DFT results

amorphous InGaZnO$_4$ (a-InGaZnO$_4$), O atom (bonded to 2 In and 1 Ga; 3.40 Å from the defect) at interstitial H (charge +1; as a hydroxyl; nearest metals Ga at 2.4 Å, Zn at 2.5 Å, In at 2.7 Å, Ga at 2.8 Å and In at 3.1 Å) / HSE06 on r²SCAN geometries (remark: such values missed their lab check; a learned potential made the glass) / ¹⁷O C_Q: 5.49 MHz
sinoite (disilicon dinitride oxide), germanium-on-silicon substitution, charge -1, spin 1/2, about C1 symmetry, nucleus: Si with 1 O at 1.61 Å and 3 N at 1.73 to 1.75 Å, 2.99 Å from the atom with the most spin / HSE06 (remark: this charge is never the stable one; the isotropic part lacks core polarization) / ²⁹Si isotropic hf coupling (A$_{xx}$ + A$_{yy}$ + A$_{zz}$)/3: 11.2 MHz / anisotropic ²⁹Si hyperfine constant b (A∥ = a + 2b): -0.98 MHz
4H-silicon carbide, copper-on-silicon substitution, Si_h site, net magnetic moment 1 μB when the charge is -2 and 0 μB when it is -3 / r²SCAN (remark: such energies were too low in their lab check) / vertical photoionisation energy for electron release from charge state -3: 0.48 eV / E$_{em}$^vert (h⁺ capture, initial q = -3): 2.13 eV / vertical absorption energy for exciting a valence band electron to the defect at charge -2: 2.59 eV
a-TiO$_2$ (4.1 OH/nm²), reaction O-[C3H9Si]* + Ti(NMe2)4 → O-Ti(NMe2)3* + [C3H9Si]NMe2 (Ti(NMe2)4 = tetrakis(dimethylamido)titanium) at a full inhibitor layer of (dimethylamino)trimethylsilane (bound by SiMe3(NMe2) + H* → SiC3H9* + C2H7N; 3.4 per nm²), in-plane cell area 1.46 nm² / rev-vdW-DF2//r²SCAN+rVV10 (remark: not checked against measurements; one patch of a glass that a learned potential made; the separated products may be too high) / E(separated products) − E(separated reactants): -0.33 eV
δ-Ni$_2$Si(100) (axes b < a < c), Ni-terminated: cyclo[C(CH$_2$CH$_3$)(SiCl)CHCHCHCH]* → cyclo[C(CH$_2$CH$_3$)(Si)CHCHCHCH]* + Cl* / r²SCAN+rVV10//rev-vdW-DF2 (remark: the same calculation in rev-vdW-DF2 missed its lab check) / transition-state energy relative to the adsorbed reactant: 0.41 eV
CaF2(111), reaction Ca* + F* + HCl(g) → CaCl* + HF(g) at a top Ca atom (originally bonded to 7 F), 1.52 nm² cell / RPBE//r²SCAN+rVV10 (remark: not checked against measurements) / reaction energy of ligand uptake: 0.01 eV
acid hydrolysis of the Si–N bond in the silicon nitride cluster model Si(NH$_2$)F$_2$-NHSiH$_3$ by H$_3$O⁺ in aqueous solution, 3 added explicit waters, c(etchant) = 1 mol/L, associative path instead of the lowest path located / ωB97M-V/SMD//B3LYP-D4 (remark: this method missed its lab check; ωB97M-V's Si-N barriers are far below those from measured etch rates) / ΔG‡ at 25 °C (maximum rise in G from the reactants or any prior minimum): 42.8 kJ/mol
Si$_3$N$_4$ (amorphous, surface NH$_2$: 4.3 nm⁻², surface NH: 4.3 nm⁻²), etch step (*N)2(*NH)SiF + HF(g) + H2O(g) → (*N)(*NH)SiF2 + *NH + H2O(g) (HF breaking the Si-N back bond (to *N), with H2O as the proton's relay), site: Si, initial bonds: F 1.61 Å, N 1.70 Å, N 1.78 Å, N 1.82 Å, bond broken: 1.78 Å, cell area: 1.16 nm² / HSE06-D3(BJ)//r²SCAN+rVV10 (remark: not checked against measurements; a better way to the gas may need less; its edge-sharing tetrahedra may be unusually reactive; one patch of a glass that a learned potential made; one site of one small amorphous model; the surface is metastable, as it has a lower form) / desorption energy E$_{des}$ of the volatile product: 0.54 eV